Calculated properties

RbLiO in #62, (010)-oriented surface, film thickness 8.7 Å
functional: DFT-PBEsol
E$_{vac}$ − E$_{VBM}$: 2.74 eV

Fr$_2$RbNbTe$_4$ in #121, (100)-oriented surface, film thickness 13.8 Å
functional: DFT-r2SCAN
remark: doubtful: the cells may differ in a second way, such as a distortion that only some of them made, so their differences needn't come from the stated change
E$_{vac}$ − E$_{VBM}$: 4.99 eV

Hf$_4$PtS$_{10}$ in #12, ultrathin sheet, 1 monolayer
functional: N12-SX
E$_{vac}$ − E$_{VBM}$: 6.81 eV

Ga$_4$AlSb$_5$ in #82, (100)-oriented surface, film thickness 9.7 Å
functional: DFT-r2SCAN
E$_{vac}$ − E$_{VBM}$: 5.00 eV

KBaSb in F-43m, (110) surface, 11.5 Å film
functional: HISS
E$_{vac}$ − E$_{VBM}$: 3.41 eV

rock-salt strontium polonide, (001)-oriented surface, film thickness 10.1 Å
functional: DFT-r2SCAN
E$_{vac}$ − E$_{VBM}$: 4.54 eV

Ge$_2$PtSe$_2$Te$_2$ in #12, ultrathin sheet, N = 3 layers
functional: r2SCAN+rVV10
E$_{vac}$ − E$_{VBM}$: 5.40 eV

Lu$_2$ZrO$_5$ in #63, (001)-oriented surface, film thickness 10.7 Å
functional: DFT-HSE06
E$_{vac}$ − E$_{VBM}$: 5.55 eV

HfO2 in C2/m, (001) surface, 8.1 Å film
functional: DFT-PBEsol
E$_{vac}$ − E$_{VBM}$: 8.18 eV

Hg2Zn2SeTe3 in P3m1, (11-20) surface, 6.6 Å film
functional: EV93
E$_{vac}$ − E$_{VBM}$: 5.07 eV

CsCNSe in #62, (010)-oriented surface, film thickness 15.9 Å
functional: DFT-r2SCAN
E$_{vac}$ − E$_{VBM}$: 5.30 eV

TlAsTe$_2$ in #160, (11$\bar{2}$0)-oriented surface, film thickness 4.2 Å
functional: BEEF-vdW
E$_{vac}$ − E$_{VBM}$: 5.06 eV